Simulation summary

* β-stannous fluoride (space group P2_12_12_1, No. 19): r²SCAN static ε_r 13.5
* petedunnite (CaO6Si2Zn): r²SCAN static ε_r 9.2